Computed values

compound & symmetry & theory & volumetric mass density [g/cm^3] & formation energy with respect to competing phases [meV atom⁻¹] & cohesive energy of the solid [eV/atom] \\
\hline
LiBTeO₅ & #2 & DFT (r2SCAN) & 4.81 & 0 & 4.80 \\